{"compound": "an O vacancy near the interface of amorphous SiO2 on amorphous InGaZnO4 (model 2)", "system": "1.8 Å into the amorphous SiO2 from interface 1, total charge 0, reaction: Si-Si + a free H atom → Si• + H-Si, or a bridge of H", "method": "hybrid DFT (HSE06)", "remark": "one path at one site in one model; may include a change elsewhere in the stack; not checked against measurements", "energy of the initial state relative to the neutral site alone and a free H atom [eV]": 0.19, "energy of the transition state relative to the neutral site alone and a free H atom [eV]": 0.25, "energy of the final state relative to the neutral site alone and a free H atom [eV]": -2.27}